Calculated properties

formula; space group; case; functional; net magnetic moment [μB per atom]
MnAg3Se4; I-42m, No. 121; (101)-layered antiferromagnetic order; DFT (PBEsol); 0.0
FeCo4Zn5; P4/mmm, No. 123; -; r2SCAN+rVV10; 0.9
PtNi3Cu2; P-3m1, No. 164; -; optB88-vdW; 0.2
FePdNi; Imm2, No. 44; -; r2SCAN meta-GGA; 1.3